With GFN1-xTB (tight binding), we obtain for SnGe5 (Imm2) (remark: without LO-TO splitting) a maximum zone-center phonon frequency (no LO-TO splitting) of 243 cm-1.
Calculations on Rh2CdHg3 (Cmmm) (+1.5% uniaxial strain along [010]) with PET-OMat-S (machine-learned potential) (remark: without LO-TO splitting) yield a maximum zone-center phonon frequency (no LO-TO splitting) of 153 cm-1.